formula  symmetry  method  result
tetragonal YMg₈Ni₄  I4/mmm  DFT-r2SCAN  principal component of the electric field gradient at the yttrium site 2.62 ×10²¹ V/m²; asymmetry parameter of the electric field gradient at Y 0.00; principal component of the electric field gradient at the nickel site -3.22 ×10²¹ V/m²; asymmetry parameter of the electric field gradient at Ni 0.35; Ni NQCC (absolute value) 12.6 MHz; highest nuclear quadrupole resonance frequency of nickel 6.43 MHz
rhombohedral SrY(BO₃)₂  R3̄  DFT-r2SCAN  mean net atomic charge of Sr from Bader analysis 1.70 e; mean net atomic charge of Y from Bader analysis 2.33 e; mean net atomic charge of B from Bader analysis 2.42 e; mean net atomic charge of O from Bader analysis -1.48 e
Ti5ZnIn4  P4/mmm  DFT-r2SCAN  calculated band-gap energy 0.0 eV
Sr3TiIrO7  I4mm  DFT-r2SCAN  principal component of the electric field gradient at the titanium site -0.48 ×10²¹ V/m²; asymmetry parameter of the electric field gradient at Ti 0.00; Ti NQCC (absolute value) 2.90 MHz; highest nuclear quadrupole resonance frequency of titanium 0.621 MHz